Task: estimate the r2SCAN result for Ca2In2SrZn2 (R-3m, #166) (remark: metallic, and in good metals electrons carry most of the heat).
Answer: Pugh's ratio B/G 1.33, speed of sound (longitudinal) 3.94 km s⁻¹, transverse elastic wave velocity vt 2.42 km s⁻¹, mean sound velocity vm 2.67 km s⁻¹, T_Debye 261 K and amorphous limit of the lattice thermal conductivity 0.53 W m⁻¹ K⁻¹

Task: estimate the r2SCAN result for P2Sc3Se (P63/mmc, #194) (remark: metallic, and in good metals electrons carry most of the heat).
Answer: Pugh's ratio B/G 1.44, speed of sound (longitudinal) 6.91 km s⁻¹, transverse elastic wave velocity vt 4.15 km s⁻¹, mean sound velocity vm 4.59 km s⁻¹, T_Debye 509 K and amorphous limit of the lattice thermal conductivity 1.2 W m⁻¹ K⁻¹